Computed values

C2Sc3 (space group P-3m1, No. 164)
functional: HSEsol+SOC
calculated band gap: 0.00 eV

OSeZn2 (space group P-4m2, No. 115)
functional: MACE-MPA-0 (machine-learned potential)
formation energy: -1.03 eV per atom

Cl6InLu (space group C2/m, No. 12)
functional: PET-MAD-S 1.6+D3(BJ) (machine-learned potential)
bulk modulus: 15 GPa

β-cesium lead bromide, -3% [001] uniaxial strain
functional: HSE06
mean transverse strain: 0.894 %

ordered Ga0.8Al0.2P (space group I-4m2, No. 119), 3 GPa
functional: HSE06
calculated smallest direct gap: 2.228 eV
median energy of the optical transitions: 5.531 eV

B3Ga4N7 (space group R3m, No. 160)
functional: HSE06
calculated smallest direct gap: 4.049 eV
hole mass (harmonic mean over directions): 0.544 m_e

B4P3As (space group Amm2)
functional: GFN1-xTB (tight binding)
volume: 12.3 Å³ per atom

Fe6PdPt (space group P-6m2, No. 187)
functional: MACE-MPA-0 (machine-learned potential)
bulk modulus: 142 GPa

Ge2LaPdPt (space group I-4m2, No. 119)
functional: HSE06
calculated band gap: 0.00 eV

ordered Ba1.5Ca0.5IrO4 (space group P-3m1, No. 164)
functional: LDA
magnetic moment: 0.00 μB per atom

CaGa7MgSr (space group P-4m2, No. 115)
functional: BEEF-vdW
remark: doubtful
density of states within about 0.4 eV of the Fermi level: 0.249 states/eV per atom

BrCl5Cs2Pb (space group I4mm, No. 107)
functional: r²SCAN
formation energy: -1.57 eV per atom

Cu7PtIn (space group Imm2)
functional: PBEsol
volume: 12.9 Å³ per atom

Ni5Pd (space group P4/mmm, No. 123)
functional: PBEsol
density of states within about 0.2 eV of the Fermi level: 1.667 states/eV per atom
spin polarisation near the Fermi level: -78.70 %
shear modulus (Hill average): 96.81 GPa
Young's modulus (Hill average): 253.6 GPa
elastic constant C11: 369.5 GPa
elastic constant C12: 119.6 GPa

1T-tantalum disulfide (space group P-3m1, No. 164)
functional: rVV10
density of states within about 0.4 eV of the Fermi level: 0.492 states/eV per atom
energy relative to the Fmm2 structure: 7.31 meV/atom

PdNi6Au3Sn2 (space group P-3m1)
functional: r²SCAN
volume: 14.1 Å³ per atom

MnNi2 (space group P2_1/m, No. 11)
functional: HSE12s
remark: doubtful: the cells may be in different spin or electronic states, so their differences needn't come from the stated change
magnetic moment: 0.50 μB per atom

GeNi9Pt2 (space group I4/mmm, No. 139), I4/mmm ordering, 56% unlike pairs
functional: SevenNet-l3i5 (machine-learned potential)
formation energy: -0.12 eV per atom

Al3B3N3SbP2 (space group P31m), -0.75% biaxial strain in the (0001) plane
functional: PBEsol
median energy of the optical transitions: 5.146 eV
energy relative to the unstrained cell: 1.930 meV/atom
mean in-plane stress, positive in tension: -3.030 GPa

Al3CuIrNiY3 (space group P-62m, No. 189)
functional: LDA
remark: doubtful: it includes the strain energy of another functional's geometry
formation energy: -0.65 eV per atom

Mo4Nb3Ta2 (space group P-3m1, No. 164)
functional: SCAN
remark: doubtful
density of states within about 0.2 eV of the Fermi level: 0.658 states/eV per atom

ordered RbTa0.5Nb0.5O3 (space group Imm2, No. 44), [010], [100] shear strain component = +3.38%
functional: HSE06
remark: doubtful
hole mass (harmonic mean over directions): 1.598 m_e

Al3Co4Ni2 (space group P-3m1, No. 164), constrained to the Ti2Co4Al3 lattice
functional: vdW-DF-cx+SOC
density of states within about 0.2 eV of the Fermi level: 1.300 states/eV per atom
largest spin moment on one atom: 1.205 μB
largest orbital moment on one atom, in size: 0.070 μB

ordered ScZrSe1.5S1.5 (space group Pm, No. 6)
functional: HSE06
calculated band gap: 0.00 eV

ordered Cd0.8Hg0.2O (space group C2/m, No. 12), under biaxial strain of +3.6% in the (001) plane
functional: OFR2
remark: doubtful: the average over energy may be far from the value at the Fermi level itself, and can even change the other way
density of states within about 0.2 eV of the Fermi level: 0.204 states/eV per atom

AlIn3O (space group Pm-3m, No. 221)
functional: MACE-MPA-0 (machine-learned potential)
lowest optical phonon at the zone centre (negative if imaginary): 48.49 cm⁻¹

AgPd2Sn6 (space group C2/m, No. 12)
functional: r²SCAN
volume: 23.0 Å³ per atom

CGe9Si2 (space group P3m1, No. 156)
functional: PBEsol
volume: 20.6 Å³ per atom

Al3CeIn5Pd2 (space group Cm, No. 8), under biaxial strain of -1.5% in the (100) plane
functional: PBEsol
volume: 20.3 Å³ per atom

IrTa2W2 (space group I4/mmm, No. 139)
functional: HSE06
remark: without LO-TO splitting
highest zone-center phonon: 206 cm⁻¹

MgHg4S3Se2 (space group R3m)
functional: HSE06
calculated smallest direct gap: 0.274 eV

Al2MnO6Ti (space group R3, No. 146)
functional: HSE06
remark: not the ground state
largest spin moment on one atom: 4.311 μB